{"formula": "Sn₆NiPd₃", "sg": "P2₁/c", "case": "neutral native tin interstitial (Snᵢ), 40-atom simulation cell", "xc": "HSE06", "density of electronic states g(E) within roughly 0.4 eV on either side of the Fermi level [states/eV per atom]": 0.320}
{"formula": "Sc3Cu4Ge4", "sg": "C2/m", "case": "Zr substituting for Sc (6-fold site), 1 in 9", "xc": "PBEsol", "density of electronic states g(E) within roughly 0.4 eV on either side of the Fermi level [states/eV per atom]": 0.256}
{"formula": "TiV5Sb2", "sg": "P-4m2", "xc": "BLYP", "density of electronic states g(E) within roughly 0.4 eV on either side of the Fermi level [states/eV per atom]": 1.180}
{"formula": "Cu3NiTe4", "sg": "P-43m", "case": "Br substituting for Te, 1 in 16", "xc": "PBEsol", "density of electronic states g(E) within roughly 0.4 eV on either side of the Fermi level [states/eV per atom]": 0.631}
{"formula": "GaCoV₃Se₈", "sg": "R3m", "case": "arsenic incorporated on the selenium sublattice (As(Se)) (next to 1 Ga and 3 V), 1 out of 16", "xc": "PBEsol", "remark": "doubtful: the average over energy may be far from the value at the Fermi level itself, and can even change the other way", "density of electronic states g(E) within roughly 0.4 eV on either side of the Fermi level [states/eV per atom]": 0.550, "DOS spin polarization near E_F [%]": -5.85}
{"formula": "GaTi₈C₄", "sg": "C2/m", "case": "tantalum incorporated on the titanium sublattice (TaTi) (site 2 of 2), 1 out of 16", "xc": "HSE06", "density of electronic states g(E) within roughly 0.4 eV on either side of the Fermi level [states/eV per atom]": 0.395}
{"formula": "In2TiZnN", "sg": "P4/mmm", "xc": "BEEF-vdW", "density of electronic states g(E) within roughly 0.4 eV on either side of the Fermi level [states/eV per atom]": 0.857}
{"formula": "FeAl3Si2", "sg": "Pbcn", "case": "Mo substituting for Fe, 1 in 4", "xc": "PBEsol", "density of electronic states g(E) within roughly 0.4 eV on either side of the Fermi level [states/eV per atom]": 0.337}
{"formula": "ordered MnGaAl₀.₂₅In₀.₇₅", "sg": "Imm2", "xc": "r2SCAN", "remark": "not the ground state", "density of electronic states g(E) within roughly 0.4 eV on either side of the Fermi level [states/eV per atom]": 0.492, "DOS spin polarization near E_F [%]": -24.09, "maximum atom-resolved spin moment [μB]": 3.397}
{"formula": "ordered W₀.₅Mo₀.₅GeSi", "sg": "P4/mmm", "xc": "PBEsol", "density of electronic states g(E) within roughly 0.4 eV on either side of the Fermi level [states/eV per atom]": 0.193}
{"formula": "Cr₂Zr₃N₅", "sg": "C2/m", "case": "neutral zirconium vacancy defect (VZr) (site 2 of 2), 30-atom simulation cell", "xc": "r2SCAN+rVV10", "density of electronic states g(E) within roughly 0.4 eV on either side of the Fermi level [states/eV per atom]": 0.199, "DOS spin polarization near E_F [%]": -21.38, "net spin magnetization integrated over the cell [μB]": 14.59, "maximum atom-resolved spin moment [μB]": 2.424}
{"formula": "MoTiV₂S₈", "sg": "Pmm2", "case": "phosphorus incorporated on the sulfur sublattice (P(S)) (next to 2 Mo and 1 V), P doping level: 6.25%", "xc": "LDA", "density of electronic states g(E) within roughly 0.4 eV on either side of the Fermi level [states/eV per atom]": 0.621, "DOS spin polarization near E_F [%]": 5.79, "net spin magnetization integrated over the cell [μB]": 1.519, "maximum atom-resolved spin moment [μB]": 0.517}